Crystal	Space group	Method	Remark	Enthalpy of mixing ΔH_mix from the Cm end members Mo₂S₂SeTe and Zr₂S₂SeTe [meV atom⁻¹]
ZrMoS2SeTe	P1	revTPSS	doubtful: it includes the strain energy of another functional's geometry	74.67
Zr₃MoS₄Se₂Te₂	P1	LDA	doubtful: it includes the strain energy of another functional's geometry	61.02